DFT results

| Crystal | Symmetry | Case | Theory | net magnetic moment μ [μB per atom] | experiment |
|---|---|---|---|---|---|
| NiPtF6 | R-3 | - | DFT (PBE) | 0.25 | saturation moment per atom 0.136 μB (LiSbF6 type, 4.2 K, magnetization vs 1/H) |
| CrNiSe2 | No. 164 | - | HSEsol | 0.50 | - |
| Mo4FeCoB4 | No. 83 | -2% biaxial strain in the (110) plane | DFT (PBE) | 0.19 | - |
| CdMnCl4 | - | sheet, +2% uniaxial strain in its plane, at right angles to a shortest lattice vector | r2SCAN meta-GGA | 0.83 | - |